Calculated properties

r2SCAN ΔSCF on r2SCAN+rVV10 geometries run on bare Cu(111), surface Cu atom (bonded to 9 Cu, and to C of the adsorbate; 0.1 Å above the adsorbate-free surface's top heavy atom; one of 3 alike) beside the adsorbed product of the step W(CO)6 → W(CO)5* + CO*, coverage 1.14 per nm² (remark: its lab check passed, but had no case like this; the product may have lower forms) finished: Cu 2p3/2 BE (vs. E_F, one-point calibration to experiment) = 933.00 eV, Cu 2p3/2 binding energy shift relative to the substrate peak = 0.20 eV, initial-state term of ΔE_B(Cu 2p3/2) relative to the substrate line = 0.25 eV, screening component of the substrate-referenced copper 2p3/2 binding-energy shift = -0.05 eV
HSE06 ΔSCF on r2SCAN+rVV10 geometries run on bare Cu2O(111), surface Cu atom (bonded to O and H, and to C of the adsorbate; 0.7 Å below the adsorbate-free surface's top heavy atom) beside reacted SiH2(NHtBu)2 (split into C8H21N2Si (on Cu and O) and OH (with O from the slab, with no bond to the surface)), coverage 0.81 per nm² (remark: its lab check passed, but had no case like this; another termination may be more stable; the surface is metastable, as it has a lower form; includes a rearrangement of the slab; its calibration, in a metal, may not carry over; other products may be lower; less sure for a transition metal in a compound) finished: Cu 2p3/2 core-level binding energy (CLBE, from the surface's pre-adsorption vacuum level, aligned to one measured peak) = 937.82 eV